Computed values

At the GGA-PBEsol level, GeSiS2Se2 [#5] ([001] axis strained uniaxially by +0.5%) shows a volume of 24.7 Å3/atom. At the GGA-PBEsol level, ordered Mg0.5Zn0.5O [#8] shows a volume of 11.9 Å3/atom.